DFT results

| formula | space group | case | theory | remark | result |
|---|---|---|---|---|---|
| Rh at an W site in a-W₆₄B₂₀N₁₆ | - | averaged over the different sites | RPBE on r2SCAN geometries | not checked against measurements; a learned potential made the glass; sites were chosen for an easy hop of the host's atom | Eb(solute–V_W), neighbouring pair, positive for attraction 0.14 eV; energy barrier for hopping into an adjacent W vacancy 0.59 eV; vacancy-hop activation energy relative to W self-diffusion (migration barrier difference minus binding energy) -0.30 eV |
| Ruddlesden-Popper Sr3Ti2O7 with 1 La for Sr and 1 Al for Ti in 2 formula units | - | lowest arrangement found, stress-free, space group Pm, the ideal Ruddlesden-Popper cell's axes a ≤ b, single domain at 0 K and fixed strain | DFT-LDA | the same calculation in r2SCAN+rVV10 missed its lab check; functionals disagree on whether it's polar; its symmetry isn't settled | differential permittivity along b averaged over fields from −1 to +1 MV/cm 63.5; induced polarisation along the b axis at 1 MV/cm, in the stiffer sense 5.43 μC/cm²; volumetric capacitive energy density at 1 MV cm⁻¹ along b, for the field sign giving the smaller induced polarization 2.49 J/cm³; induced dipole moment per unit volume at 1 MV/cm along the dielectrically softer sense of b 5.63 μC/cm²; energy-storage density W at E = 1 MV/cm (E ∥ b, softer polarity) 2.57 J/cm³ |
| amorphous Si₃N₄ with 4.3 NH₂ and 4.3 NH per 100 Å² of surface | - | bis(2,4-dimethylpentadienyl)ruthenium adsorbed on a full inhibitor layer of acetic acid (bound by AcOH + NH2* → C2H3O2* + NH3; 4.3 per nm²), less one molecule per cell,, 1.16 nm² surface unit cell | HSE06-D3(BJ)//r2SCAN+rVV10 | not checked against measurements; one patch of a glass that a learned potential made; the slab has a lower form | molecular adsorption energy (negative if bound) -0.87 eV |
| monoclinic IGZO | P2/m, no. 10 | Ir(Ga) center, Ga and Zn ordered in rows, charge +3, spin 1/2, about Cs symmetry, nucleus: Zn with 4 O at 1.92 to 2.22 Å, 3.46 Å from the atom with the most spin, mean of 2 alike | DD-PBE0 on HSE06 geometries | - | quadrupole coupling constant of ⁶⁷Zn 36.8 MHz; net spin within the atom's Voronoi cell -0.001 electrons |
| AuCu3-type lanthanum tristannide | - | DFT-r2SCAN optimised crystal structure | GGA-PBEsol | - | ballistic conductance per unit area across the (001) plane 0.783 ×10¹⁵ S/m²; ballistic conductance per unit area across the (110) plane 0.766 ×10¹⁵ S/m²; ballistic conductance per unit area across the (111) plane 0.763 ×10¹⁵ S/m² |
| anatase titanium dioxide | I4₁/amd, no. 141 | vanadium substitutional on titanium, in the q = +1 charge state | r²SCAN | such values missed their lab check | mean initial-state O 1s binding energy shift of 2 atoms at 1.8 Å from the defect centre, relative to the pristine crystal 0.51 eV; average initial-state O 1s core-level shift (CLS, binding-energy scale) from pristine bulk for 2 atoms in the shell 1.9 Å from the defect center, lower in value of the shell's 2 environments 0.18 eV; mean O 1s BE shift vs. defect-free bulk in the initial-state approximation (2 atoms 1.9 Å from the defect centre, higher-valued of 2 groups at this distance) 0.36 eV; mean initial-state O 1s binding energy shift of 2 atoms at 3.8 Å from the defect centre, relative to the pristine crystal 0.07 eV; mean initial-state O 1s binding energy shift of 2 atoms at 4.2 Å from the defect centre, relative to the pristine crystal 0.16 eV |
| Langmuir-Hinshelwood step hfac* + NH₃* → Hhfac* + NH₂* on Ir(211) | - | Hhfac: hexafluoroacetylacetone (enol), hfac: hexafluoroacetylacetonate | rev-vdW-DF2 | not checked against measurements | surface reaction energy ΔE, each adsorbate in its own cell -0.20 eV |
| SiBrN(CH₃)₂ on tetragonal MoSi₂(112) with Si termination | - | - | rev-vdW-DF2 | - | sum of net atomic Bader charges over the adsorbate -0.36 e; ΔΦ upon adsorption (1 adsorbate per 1.24 nm²) -0.62 eV; wavenumber of the stiffest harmonic adsorbate mode 3030 cm-1 |